Calculated properties

SiGeN₄ [No. 14] by DFT-HSE06 -> calculated energy gap 4.7 eV
AgBC₄P₄ [No. 215] by DFT-PBEsol -> V/N 27 A^3/atom
AlAg [No. 176], (0001) face, 9.4 Å thick film by DFT-PBEsol -> work function 4.3 eV
Ti5Se4 [I4/m], Si substituting for Ti (12-fold site), 1 in 15 by DFT-PBEsol -> average DOS within approximately ±0.4 eV of the Fermi level 0.669 states/eV per atom
Cu₂LaSrSb₂ [No. 164], substitutional Ca impurity at the La site (Ca_La), site fraction 1/4 by DFT-HSE06 -> average DOS within approximately ±0.4 eV of the Fermi level 0.306 states/eV per atom
Ru2B3 [P63/mmc], Ag substituting for Ru, 1 in 16 by DFT-HSE06 -> average DOS within approximately ±0.4 eV of the Fermi level 0.157 states/eV per atom
Ni3Si4 [C2/m], (001) surface, 13.5 Å film by DFT-r2SCAN -> γ_surf 1.6 J m-2
Sn₉La₂Mg [No. 123] by optB86b-vdW -> average DOS within approximately ±0.4 eV of the Fermi level 0.520 states/eV per atom
Zr5TiO8 [Cmmm] by DFT-PBEsol -> R at 589 nm 66.76 %, refractive index at 589 nm 1.962, k at 589 nm 3.852, refractive index at 193 nm 2.246, k at 193 nm 0.645
ScAgF4 [P21/c], (010) surface, 5.2 Å film by DFT-HSE06 -> calculated minimum direct band gap 5.312 eV
Cu3Au-type Ir₃V, substitutional Hf impurity at the vanadium site (Hf_V), site fraction 1/8 by DFT-r2SCAN -> cell length a 3.827 Å, average distance from the dopant site to its 12 nearest neighbors 2.765 Å, ΔV/V (per-atom volumes) 1.386 %
Co4NiSi10 [I4/mmm] by DFT-PBEsol -> second-order elastic constant C33 262.7 GPa, second-order elastic constant C44 105.7 GPa, Hill-averaged Poisson ratio 0.314
AlB₄N₅ [No. 82], neutral O interstitial (Oᵢ), 30-atom simulation cell by DFT-r2SCAN -> calculated width of the largest electronic gap close to EF 4.501 eV, calculated highest occupied to lowest unoccupied eigenvalue gap 4.501 eV
cubic BaF₂, neutral H interstitial (Hᵢ), 24-atom simulation cell by DFT-r2SCAN -> total spin magnetic moment of the cell 1 μB, largest local magnetic moment (spin contribution) 0.835 μB
AlInHf₂ [No. 123] by DFT-r2SCAN -> K0 112 GPa
KRhF6 [R-3m], (11-20) surface, 7.5 Å film by DFT-HSE06 -> magnetic moment 0.2 μB/atom
PtSeTe [No. 12], (010) face, 9.9 Å thick film by DFT-HSE06 -> average DOS within approximately ±0.2 eV of the Fermi level 0.321 states/eV per atom
V₂MgO₅ [No. 63] by DFT-r2SCAN -> V/N 13 A^3/atom
Mg6In2N [Fm-3m], neutral In vacancy, 72-atom cell by TM -> average DOS within approximately ±0.4 eV of the Fermi level 0.384 states/eV per atom
Zr6CuAs2, (10-10) film, about 13 Å thick (on the ordered crystal's own axes), with Nb for the outermost Zr by DFT-PBEsol -> spin polarization near the Fermi level 3.39 %
2H-WSe₂, substitutional Cr impurity at the W site (Cr_W), site fraction 1/8 by DFT-r2SCAN (remark: doubtful: it includes the strain energy of another functional's geometry) -> energy of substitution 0.7 eV
IrRuBaAs₂ [No. 119] by DFT-PBEsol -> K0 91 GPa
Heusler GaMnCo₂ by SOGGA -> average DOS within approximately ±0.4 eV of the Fermi level 0.754 states/eV per atom, spin polarization near the Fermi level 53.40 %, largest local magnetic moment (spin contribution) 2.702 μB [experimental value: ordered moment = 3 μB (L21, for Mn)]
TiTe [No. 129], 2D form, 2-layer by HSE06+D3(BJ) -> work function 3.8 eV
VTiTa₃C₅ [No. 107], neutral vacant Ta site (Va_Ta) (site 3 of 3), 50-atom simulation cell by DFT-HSE06 -> average DOS within approximately ±0.4 eV of the Fermi level 0.235 states/eV per atom
Ti2Sn [Cmcm], Ga substituting for Sn, 1 in 12 by DFT-r2SCAN -> cell length a 3.607 Å, length of lattice vector b 13.75 Å, lattice parameter c 4.386 Å, average distance from the dopant site to its 10 nearest neighbors 2.838 Å, ΔV/V (per-atom volumes) -0.921 %
BaHg2 [Imma], (110) surface, 8.6 Å film by DFT-PBEsol -> γ_surf 0.6 J m-2
Ga₃RhCa₃Ge₂ [No. 189], neutral vacant Ge site (Va_Ge), relative to the pure elements, supercell of 27 atoms by DFT-r2SCAN -> formation energy 1.1 eV
Al2Nb2C3 [C2/m] by DFT-PBEsol -> polycrystalline transverse sound velocity 3.984 km/s, Debye temperature from elastic wave velocities 586.1 K
Zn₂Au₂YSr [No. 164], (112̄0) face, 9.1 Å thick film by vdW-DF2 (remark: doubtful) -> average DOS within approximately ±0.2 eV of the Fermi level 0.820 states/eV per atom
BiInPt₂Ti₂ [No. 122] by DFT-r2SCAN -> hole conductivity effective mass (directional harmonic mean) 0.707 m0
In₅As₂Sb₃ [No. 12], neutral vacant Sb site (Va_Sb) (site 1 of 2), 30-atom simulation cell by DFT (LDA) -> average DOS within approximately ±0.4 eV of the Fermi level 0.466 states/eV per atom